* ScMnFe₄ in F4̄3m, osmium dopant on an iron site (Os_Fe), 1 in 16: HSE06 (remark: doubtful: the cell isn't fully relaxed) ΔE_sub -0.33 eV
* Cs₂LiPO₄ in Cmc2₁, platinum dopant on a lithium site (Pt_Li), 1 in 4: AM05 (remark: doubtful: it includes the strain energy of another functional's geometry) ΔE_sub 6.05 eV
* In₄As₃Sb in P1, selenium dopant on an antimony site (Se_Sb), 1 in 4: HSE06 (remark: doubtful: it includes the strain energy of another functional's geometry) ΔE_sub -0.29 eV
* Ge₂Sb₄Se₃Te₅ in Cm, arsenic dopant on a tellurium site (As_Te) (site 5 of 5), 1 in 15: PET-OMat-S (machine-learned potential) (remark: doubtful: it includes the strain energy of another functional's geometry) ΔE_sub 0.27 eV
* L12 VRh₃, tantalum dopant on a vanadium site (Ta_V), 1 in 8: PBEsol ΔE_sub -0.77 eV
* ZrGe in Pnma, Ta substituting for Zr, 1 in 16: r²SCAN ΔE_sub 1.72 eV
* rock-salt GaTe, phosphorus dopant on a tellurium site (P_Te), 1 in 16: r²SCAN ΔE_sub 0.61 eV
* Hf₁₀VSnSb₄ in C2, tantalum dopant on a hafnium site (Ta_Hf) (6-fold site), 1 in 20: optB86b-vdW (remark: doubtful: it includes the strain energy of another functional's geometry) ΔE_sub 0.47 eV
* NbPt3 in Pmmn, Au substituting for Pt (site 2 of 2), 1 in 24: TM (remark: doubtful: it includes the strain energy of another functional's geometry) ΔE_sub 0.79 eV
* ferroelectric LiTaO3 in R3c, Rh substituting for Li, 1 in 8: r²SCAN ΔE_sub 5.31 eV
* La₂CuO₄ in Cmce, bismuth dopant on a copper site (Bi_Cu), 1 in 4: MACE-MPA-0 (machine-learned potential) ΔE_sub 0.70 eV
* Nb in P6₃/mmc, substitutional vanadium atom (16-fold site), 1 in 36: r²SCAN+rVV10+SOC (remark: doubtful: it includes the strain energy of another functional's geometry) ΔE_sub 1.17 eV
* CaCu₂O₃ in Pmmn, gallium dopant on a copper site (Ga_Cu), 1 in 16: r²SCAN (remark: doubtful) ΔE_sub -2.14 eV
* RuPdAs in F4̄3m, germanium dopant on an arsenic site (Ge_As), 1 in 16: PET-MAD-S 1.6 (machine-learned potential) ΔE_sub 0.10 eV
* Pt2CuAl2 in P4/mbm, Au substituting for Pt, 1 in 12: PBEsol ΔE_sub 1.34 eV
* Sr₂SnO₄ in P4₂/ncm, hafnium dopant on a tin site (Hf_Sn), 1 in 4: LDA (remark: doubtful: it includes the strain energy of another functional's geometry) ΔE_sub -6.25 eV
* SrIn₂P₂ in R3̄m, cadmium dopant on an indium site (Cd_In), 1 in 14: r²SCAN (remark: doubtful) ΔE_sub 0.56 eV
* HfZr₇N₈ in C2/m, fluorine dopant on a nitrogen site (F_N) (site 4 of 4), 1 in 24: SevenNet-l3i5 (machine-learned potential) ΔE_sub -0.18 eV
* Y5Ge3 in P63/mcm, Cr substituting for Ge, 1 in 12: r²SCAN ΔE_sub 3.62 eV
* HfTe₅ in Cmcm, bismuth dopant on a hafnium site (Bi_Hf), 1 in 6: PBEsol (remark: doubtful: it includes the strain energy of another functional's geometry) ΔE_sub 3.69 eV
* InAl2As2Sb in I-4m2, Si substituting for As, 1 in 10: SevenNet-0 (machine-learned potential) ΔE_sub 1.08 eV
* CdCN₂ in R3̄m, hafnium dopant on a cadmium site (Hf_Cd), 1 in 8: optB86b-vdW (remark: doubtful: it includes the strain energy of another functional's geometry) ΔE_sub -1.76 eV
* CoAsS in P213, Sb substituting for As, 1 in 8: r²SCAN ΔE_sub 0.63 eV
* CsSrF3 in Pm-3m, O substituting for F, 1 in 21: r²SCAN ΔE_sub 4.14 eV
* CaLaPdCu in F4̄3m, lutetium dopant on a lanthanum site (Lu_La), 1 in 8: MACE-MPA-0 (machine-learned potential) ΔE_sub -0.14 eV
* monoclinic HfMo₂O₈ in C2/c, tantalum dopant on a hafnium site (Ta_Hf), 1 in 4: PBEsol ΔE_sub 2.48 eV
* MnNi₂Al₄ in R3̄m, zinc dopant on a nickel site (Zn_Ni), 1 in 8: HSE06 (remark: doubtful: it includes the strain energy of another functional's geometry) ΔE_sub 2.46 eV
* WCr₄Ga in F4̄3m, lead dopant on a gallium site (Pb_Ga), 1 in 4: HSE06 ΔE_sub 2.29 eV
* A15 Ta₃Au, yttrium dopant on a gold site (Y_Au), 1 in 8: PBEsol ΔE_sub 2.15 eV
* pyrite-type PdN₂ in Pa3̄, bromine dopant on a nitrogen site (Br_N), 1 in 32: r²SCAN (remark: doubtful) ΔE_sub 2.48 eV
* Y₂CuTe in P2₁/m, lithium dopant on a copper site (Li_Cu), 1 in 8: PET-OMat-S (machine-learned potential) ΔE_sub 0.82 eV
* Ta₂W₂S₇Te in P3m1, phosphorus dopant on a sulfur site (P_S) (site 5 of 7), 1 in 21: LDA (remark: doubtful: it includes the strain energy of another functional's geometry) ΔE_sub 2.42 eV